DFT results

Q: What does r2SCAN give for NaLa₄Pd₁₅ in R3̄m (remark: the magnetic order is undecided)?
A: The magnetic moment is 0.0 μB/atom.

Task: estimate the r2SCAN+rVV10 result for Hg₃V₂O₆ in P1̄.
Answer: magnetic moment 0.0 μB/atom

Q: What does r2SCAN+U give for BaCuSi₄O₁₀ in P4/ncc?
A: The bulk modulus is 93 GPa.

Task: estimate the r2SCAN result for Zr₆Co₅Bi₆ in P4̄m2.
Answer: density 9.91 g/cm³, energy above competing phases 42 meV/atom, cohesive energy 4.59 eV/atom and states at Fermi level 0.17 per eV per atom

Task: estimate the r2SCAN+U result for Ba₇PbCu₄Ir₄O₂₄ in P2.
Answer: formation energy -1.8 eV/atom

Task: estimate the r2SCAN+rVV10 result for In₄Ga₈O₁₅(AsO₄)₂ in P321.
Answer: shear modulus 62 GPa and Young's modulus 162 GPa

Task: estimate the r2SCAN+rVV10 result for CsRbSn₂I₆ in Pmn2₁.
Answer: binding energy of a hydrogen-like acceptor 0.8 meV, orbital radius of a hydrogen-like acceptor 157.7 Å and static permittivity that screens a point charge 61.8

Task: estimate the PBEsol result for SrZr4N5 in R-3m.
Answer: magnetic moment 0.0 μB/atom

Task: estimate the r2SCAN result for a neutral vacancy on the N sublattice in Ta₂N₃ in P4̄m2 (N-rich conditions).
Answer: formation energy 2.3 eV

Task: estimate the r2SCAN result for Sr₃(AsO₄)₂ in R3̄m.
Answer: volume 14 Å³/atom

Q: What does r2SCAN give for Mn2FeAl in Imm2?
A: The largest atomic moment is 3.22 μB, the magnetisation is 0.00 T, the size of the spin polarisation at Fermi level is 0.00 % and the lead of parallel spins over the best other order is -63 meV per magnetic atom.

Task: estimate the r2SCAN result for green phase BaY₂CuO₅.
Answer: magnetic moment 0.0 μB/atom

Q: What does r2SCAN+rVV10 give for GaCrSe₃ in P31c?
A: The barrier to sliding is 0.49 meV/Å².

Q: What does r2SCAN+rVV10 give for Na₆Ca(SO₄)₄(001) surface in P1̄ (remark: about 1.3 eV more on a face of like energy)?
A: The semilocal electron affinity is 0.40 eV and the semilocal ionisation energy is 6.53 eV.

Task: estimate the G0W0 with spin-orbit coupling result for TaS₂Cl₂ in Fddd.
Answer: calculated band gap 2.8 eV

Q: What does r2SCAN+rVV10, against HSE06's band edges give for P on the S site in RbTm₅S₈ in C2/m (remark: 4f levels left out)?
A: The defect's deepest level, from the nearer band edge is 1.21 eV and the dopant acceptor level above the valence-band top is 1.21 eV.

Q: What does band alignment (HSE06, as a correction to r2SCAN) give for orthorhombic perovskite NdInO₃(100) surface (against: InP) (remark: about 0.5 eV less on a face of like energy; 4f levels left out)?
A: The barrier for holes from InP by HSE06 is 1.21 eV and the limiting barrier from InP by HSE06 at the most stable face is 1.21 eV.

Q: What does r2SCAN+rVV10 give for the (01-11) surface of Pt2BP7F24 in R3m?
A: The surface energy is 0.1 J/m2.

Task: estimate the r2SCAN result for Rb3InSb2 in Ibam.
Answer: volume 44 Å³/atom

Task: estimate the r2SCAN result for Zr14N19 in Cmcm.
Answer: volume 12 Å³/atom

Q: What does r2SCAN+rVV10 give for Cu₂MgSiTe₄ in I4̄?
A: The density is 5.22 g/cm³, the energy above competing phases is 39 meV/atom and the cohesive energy is 3.42 eV/atom.

Q: What does r2SCAN give for K₂ZnMo₂O₈ in P3̄m1?
A: The magnetic moment is 0.0 μB/atom.

Task: estimate the r2SCAN result for ScTi₃Sn₇SbO₁₆ in P2₁.
Answer: magnetic moment 0.0 μB/atom

Task: estimate the r2SCAN result for a neutral vacancy on the O sublattice in double perovskite Ca₂GaTaO₆.
Answer: change of the net moment by a vacancy 0.00 μB

Task: estimate the a learned potential, on a structure that the potential relaxed and DFT didn't result for Zr₂S in P4/mmm.
Answer: volume by a learned potential, on a structure that it relaxed and DFT didn't 19.49 Å³ per atom, formation energy by a learned potential, on a structure that it relaxed and DFT didn't -1.164 eV per atom and energy above rivals by a learned potential, on a structure that it relaxed and DFT didn't 101 meV per atom

Q: What does HSE06 give for Y₁₁HfGe₆Se₆ in C2?
A: The volume is 24 Å³/atom.

Task: estimate the HSE06 result for Ba3AlO3NH2 in Pnma.
Answer: calculated least direct gap 4.57 eV

Q: What does r2SCAN give for Cu₃Se₂(101) surface in Imma?
A: The surface energy is 0.4 J/m2.

Task: estimate the r2SCAN+U result for AuVMoO₆ in P2₁/m.
Answer: calculated band gap 1.6 eV

Task: estimate the r2SCAN+rVV10 result for BaSrIr(101̄) surface in P2₁/m.
Answer: surface energy 0.4 J/m2

Q: What does r2SCAN+U give for the (111) surface of NiNb2O6 in P42/mnm?
A: The surface energy is 1.2 J/m2.

Task: estimate the HSE06 result for CuZn3InS5 in P1.
Answer: calculated least direct gap 2.18 eV